Crystal	Space group	Functional	Density of states within about 0.4 eV of the Fermi level [states/eV per atom]
HfZr3P4	P3m1	M11-L	0.358